{"formula": "Co(tmeda)Cl2* + SiCl3* → Co(tmeda)Cl* + SiCl4* on the Co/Si-terminated CoSi2(110) surface", "case": "tmeda: tetramethylethylenediamine", "xc": "r²SCAN+rVV10//rev-vdW-DF2", "remark": "the same calculation in rev-vdW-DF2 missed its lab check; a lower minimum lies just before the saddle; only an estimate, as no saddle converged; further bonds break past the saddle; the top lies below the separated reactants or products", "activation barrier with respect to the separately adsorbed reactants [eV]": -0.22}
{"formula": "4H-SiC", "sg": "P63mc", "case": "Mg on Si's site next to P on Si's site, in its lowest form at each charge", "xc": "HSE", "remark": "not checked against measurements", "P_min (q = +1, EF at VBM), lowest principal value of the elastic dipole tensor Pij (P > 0 for expansion) [eV]": 1.9, "P2 (principal elastic dipole components ordered P1 ≤ P2 ≤ P3, positive = expansive), q = +1, EF = E_VBM [eV]": 6.3, "P1 in the +1 charge state for EF = Ev (elastic dipole principal values ordered P1 ≥ P2 ≥ P3, positive for dilatation of the crystal) [eV]": 12.4}
{"formula": "short-circuited Ru(0001)/Hf0.5Zr0.5O2(111)/Ru(0001) capacitor with a polar Pca2_1 film", "case": "6 cation planes thick, ordered alloy, hcp Ru strained to fit the film, abrupt single-domain model, polarization counted from cubic fluorite, with Mo in place of the metal of the electrode's first plane at its top interface", "xc": "PBEsol on r²SCAN+rVV10 geometries", "remark": "not checked against measurements; such voltages were far off in lab checks, mostly with the wrong sign", "built-in potential difference at zero D field (electron SBH, top minus bottom) [V]": -0.55}
{"formula": "NiCl2 on the Al/Ni-terminated NiAl(110) surface at an initial Ni adatom coverage of 22.4 nm⁻²", "case": "0.94 nm² cell", "xc": "rev-vdW-DF2", "remark": "the surface itself rearranges; the layer rearranges into a higher form than its reference, and a lower one may exist; an adsorbed state may be short-lived", "net Bader charge of the adsorbate [e]": -0.60, "change in surface work function after adsorption [eV]": 0.06, "highest harmonic vibrational frequency of the adsorbate [cm-1]": 291}
{"formula": "chlorine-passivated Si0.5Ge0.5(100)-2×1 surface with a single Cl bonded to every dimer atom", "case": "etch step H(g) → H (on the site's neighbour Si), with the surface's Si-Si parted (the first reaction of H• near the Ge-Si back bond of (*Ge)(*Si)(*SiCl)GeCl), near the site: one Si that starts bonded to Si at 2.35, Si at 2.37, Si at 2.38 and Ge at 2.41 Å, 1.22 nm² cell", "xc": "RPBE//r²SCAN+rVV10", "remark": "r2SCAN+rVV10 missed its lab check on barriers; another bond may react more easily; one random arrangement of the alloy; semilocal DFT tends to lower or remove radicals' barriers; the saddle may be that of another motion", "ΔE‡ relative to the adsorbed reactants [eV]": 0.13, "saddle-point energy relative to the separated-reactant asymptote [eV]": 0.19, "backward barrier [eV]": 1.03, "effective barrier (largest energy rise from an earlier to a later state along the pathway) [eV]": 0.19}
{"formula": "wurtzite GaN", "case": "Be(i)-As(N) complex, charge +2", "xc": "r²SCAN", "Bader atomic charge at a single Ga site (distance to defect centre: 3.1 Å) [e]": 1.43, "q_Bader(Ga) for one atom 3.5 Å from the defect center (lower of 2 distinct values at this distance) [e]": 1.45, "Ga Bader charge averaged over 2 atoms of the type with the higher signed value among 2 types 3.5 Å from the defect center [e]": 1.59, "Bader atomic charge at a single N site (distance to defect centre: 4.2 Å) [e]": -1.60}
{"formula": "rutile SnO2", "sg": "P42/mnm", "case": "Sb(Sn)-Ga(Sn) complex, charge +1, spin 1/2, about Cs symmetry, nucleus: Sn with 6 O at 2.03 to 2.21 Å, 2.21 Å from the atom with the most spin", "xc": "r²SCAN on HSE06 geometries", "Voronoi atomic spin population ρ [electrons]": -0.007}
{"formula": "H-covered Ge(100)-(2×1) at 1 ML (one H per dimer atom)", "case": "reaction Ge-H* + Hf(NEtMe)4 → Ge-NEtMe* + HfH(NEtMe)3 (ligand's swap with surface hydrogen), 1.28 nm² cell", "xc": "r²SCAN+rVV10", "remark": "not checked against measurements; crowded by its periodic images", "forward reaction barrier from the adsorbed state [eV]": 0.98, "ΔETS with reactants at infinite separation as reference [eV]": 0.12, "reverse barrier height with respect to the products in their adsorbed state [eV]": 0.27}
{"formula": "Al3Hf", "sg": "I4/mmm", "case": "unsupported (112) film with a thickness of 0.23 nm, made, D022 structure, 1 atomic layer, 300 K, current along [1-10]", "xc": "PBEsol + non-self-consistent spin-orbit coupling on rescaled r²SCAN geometries", "remark": "not checked against measurements; the relaxation wasn't fully converged; functionals differ widely on its moments; run without spin, though it may be magnetic", "Sharvin conductance per unit width with EF shifted by -0.2 eV [G₀/nm]": 1.59, "Sharvin conductance per unit width with EF shifted by -0.1 eV [G₀/nm]": 1.39, "Sharvin conductance per unit width with EF shifted by +0.1 eV [G₀/nm]": 1.37, "Sharvin conductance per unit width with EF shifted by +0.2 eV [G₀/nm]": 1.19}
{"formula": "amorphous In-Ga-Zn-O (In:Ga:Zn = 1:4:1)", "case": "Ga atom (bonded to 5 O; 3.94 Å from the defect) at an O vacancy holding one H (charge -1; as H on metal; the missing O was bonded to 2 Ga and 1 Zn; nearest metals Zn at 1.6 Å, Ga at 1.7 Å, Ga at 1.9 Å, Ga at 3.2 Å and Ga at 3.2 Å)", "xc": "r²SCAN", "remark": "such values missed their lab check; a learned potential made the glass; metals trap two of the electrons, and in HSE06 such forms are almost never as stable as charge +1", "quadrupole interaction constant C_Q of the ⁷¹Ga nucleus [MHz]": 9.9, "quadrupolar asymmetry parameter ηQ": 0.44}
{"formula": "non-crystalline Al2O3 layer over a non-crystalline In3GaZn2O8 underlayer", "case": "O atom (bonded to 3 Al at 1.77 to 1.81 Å; 2.7 Å from the defect's centre; 1.1 Å into the amorphous Al2O3 from the interface) at an O vacancy (charge +2; 1.1 Å into the amorphous In3GaZn2O8 from the interface) in a stack", "xc": "HSE06 ΔSCF", "remark": "atoms' shifts narrowly missed their lab check; one small model of the interface; includes a wider rearrangement of the stack", "O 1s chemical shift from the average binding energy in the bulk-like region of the amorphous Al2O3 in the absence of the defect [eV]": 1.53}
{"formula": "Si28B6P4O75 glass (a borophosphosilicate with Si, B and P in the atomic proportions 14:3:2)", "case": "reaction P-O + H2S → P-SH + H-O of one molecule with one P-O bond, at one 1.56 Å bond picked as typical, with the attacked P bonded to 4 O, and the leaving O to 1 P and 1 Si at an angle of 134° to the bond", "xc": "r²SCAN on r²SCAN+rVV10 geometries", "remark": "not checked against measurements; the glass is a bond-switching model", "energy of the molecular precursor state relative to the gas-phase molecule plus the empty glass [eV]": 0.91}